Computed values

Task: estimate the rev-vdW-DF2 result for cyclo[CH2CH2CHCHCH] adsorbed on Ir(100).
Answer: shortest bond from adsorbate C to surface Ir 2.12 Å, shortest bond from adsorbate H to surface Ir 1.88 Å, longest C-C bond length within the adsorbate 1.53 Å and C-H bond length within the adsorbate 1.17 Å

Task: estimate the vdW-DF2 result for CO adsorbed on bare IrO2(110) (coverage 0.83 per nm², intact) (remark: the thin slab distorts).
Answer: shortest bond from adsorbate C to surface Ir 1.90 Å

Q: What does rev-vdW-DF2 give for CH₃ adsorbed on Si-terminated IrSi(011) (axes b < a < c) with 10.2 F per nm² adsorbed beforehand (slab cell with a surface area of 1.57 nm²) (remark: the surface itself rearranges; the layer rearranges into a lower form than its reference; an adsorbed state may be short-lived; the layer has a lower arrangement that the search missed; the search may have missed a lower arrangement of the layer; may include a further rebuilding of the surface)?
A: The shortest bond from adsorbate C to surface Ir is 2.21 Å and the C-H bond length within the adsorbate is 1.09 Å.